Task: estimate the PBEsol result for PrYCo2I in P-6m2.
Answer: V/N 22.6 A^3/atom

Task: estimate the r2SCAN+rVV10 result for palladium thorium selenide (Pd$_{3}$ThSe$_{4}$) in #223.
Answer: V/N 21.5 A^3/atom

Task: estimate the r2SCAN+rVV10 result for chalcopyrite BCuS$_{2}$.
Answer: V/N 13.9 A^3/atom

Task: estimate the r2SCAN result for cesium magnesium fluoride (Cs$_{2}$MgF$_{4}$) in #139.
Answer: V/N 18.4 A^3/atom

Q: What does r2SCAN+rVV10 give for TlPd2S3 in R-3m?
A: The V/N is 21.3 A^3/atom.

Q: What does r2SCAN+rVV10 give for tantalum tin boride (Ta$_{3}$SnB) in #63?
A: The V/N is 16.0 A^3/atom.

Task: estimate the r2SCAN result for intermetallic Lu$_{5}$Pd$_{4}$ in #139.
Answer: V/N 21.2 A^3/atom

Q: What does r2SCAN+rVV10 give for Cs$_{2}$S$_{2}$O$_{3}$·H$_{2}$O in #12?
A: The V/N is 17.6 A^3/atom.